First-principles data

Ti8WSn2 [Immm]
functional: r²SCAN
Sn 5p electron count per atom (filled states): 3.4
centre of gravity of the occupied Sn 5p states with respect to the Fermi energy: -3.07 eV

ZnRu2(NH3)6Br7 [P21/m]
functional: r²SCAN+rVV10
Zn 3d electron count per atom (filled states): 10
mean energy of the filled zinc 3d states measured from the valence band edge: -6.65 eV
Ru 4d electron count per atom (filled states): 6.8
mean energy of the filled ruthenium 4d states measured from the valence band edge: -1.64 eV
N 2p electron count per atom (filled states): 4.2
mean energy of the filled nitrogen 2p states measured from the valence band edge: -7.25 eV

SrWON2 [Pca21]
functional: r²SCAN
W 5d electron count per atom (filled states): 3.4
mean energy of the filled tungsten 5d states measured from the valence band edge: -4.24 eV
O 2p electron count per atom (filled states): 5.1
mean energy of the filled oxygen 2p states measured from the valence band edge: -3.50 eV
N 2p electron count per atom (filled states): 4.2
mean energy of the filled nitrogen 2p states measured from the valence band edge: -2.68 eV

HfCuGa [P63/mmc]
functional: r²SCAN
Hf 5d electron count per atom (filled states): 3.1
centre of gravity of the occupied Hf 5d states with respect to the Fermi energy: -2.31 eV
Cu 3d electron count per atom (filled states): 9.6
centre of gravity of the occupied Cu 3d states with respect to the Fermi energy: -3.46 eV
Ga 4s electron count per atom (filled states): 1.2
centre of gravity of the occupied Ga 4s states with respect to the Fermi energy: -7.04 eV

Tl3SmHo2S6 [C2/m]
functional: r²SCAN+rVV10
Tl 6s electron count per atom (filled states): 1.9
mean energy of the filled thallium 6s states measured from the valence band edge: -4.60 eV
Tl 6p electron count per atom (filled states): 0.9
Sm 5d electron count per atom (filled states): 1.8
Ho 5d electron count per atom (filled states): 1.8
S 3p electron count per atom (filled states): 4.7

Y4BiAs2Se [P2/m]
functional: r²SCAN+rVV10
Y 4d electron count per atom (filled states): 2.0
Bi 6s electron count per atom (filled states): 1.6
centre of gravity of the occupied Bi 6s states with respect to the Fermi energy: -11.27 eV
Bi 6p electron count per atom (filled states): 3.8
centre of gravity of the occupied Bi 6p states with respect to the Fermi energy: -2.63 eV
As 4s electron count per atom (filled states): 1.5

LaZr2Co9 [R-3m]
functional: r²SCAN
La 5d electron count per atom (filled states): 2.7
centre of gravity of the occupied La 5d states with respect to the Fermi energy: -2.91 eV
La 4f electron count per atom (filled states): 0.3
centre of gravity of the occupied La 4f states with respect to the Fermi energy: -1.93 eV
Zr 4d electron count per atom (filled states): 3.2
centre of gravity of the occupied Zr 4d states with respect to the Fermi energy: -2.61 eV

LaMgSb3 [Pbcm]
functional: r²SCAN+rVV10
La 5d electron count per atom (filled states): 2.2
La 4f electron count per atom (filled states): 0.2
centre of gravity of the occupied La 4f states with respect to the Fermi energy: -1.63 eV
Sb 5s electron count per atom (filled states): 1.7
centre of gravity of the occupied Sb 5s states with respect to the Fermi energy: -9.39 eV
Sb 5p electron count per atom (filled states): 3.7

C4H6N14Ni [P-1]
functional: r²SCAN+rVV10
H 1s electron count per atom (filled states): 0.6
mean energy of the filled hydrogen 1s states measured from the valence band edge: -7.02 eV

Pd4Au3Bi [I4/mmm]
functional: r²SCAN
Bi 6p electron count per atom (filled states): 3.1
centre of gravity of the occupied Bi 6p states with respect to the Fermi energy: -4.36 eV

C13H13Cl2NO [P21]
functional: r²SCAN+rVV10
N 2p electron count per atom (filled states): 3.2
mean energy of the filled nitrogen 2p states measured from the valence band edge: -4.41 eV
Cl 3p electron count per atom (filled states): 5.1
mean energy of the filled chlorine 3p states measured from the valence band edge: -3.34 eV

C5H4INO [P21/c]
functional: r²SCAN+rVV10
C 2p electron count per atom (filled states): 2.6
mean energy of the filled carbon 2p states measured from the valence band edge: -4.97 eV
H 1s electron count per atom (filled states): 0.7
mean energy of the filled hydrogen 1s states measured from the valence band edge: -6.94 eV
O 2p electron count per atom (filled states): 4.6
mean energy of the filled oxygen 2p states measured from the valence band edge: -3.67 eV